{"compound": "LaFe2C2", "space_group": "I4/mmm, tetragonal", "method": "DFT (r2SCAN)", "volume dependence of the magnetic moment, ∂ln m/∂ln V": 2.77, "B [GPa]": 166}
{"compound": "Nb6MnGa2", "space_group": "P-62m, hexagonal", "method": "DFT (r2SCAN)", "volume dependence of the magnetic moment, ∂ln m/∂ln V": 11.9, "B [GPa]": 165}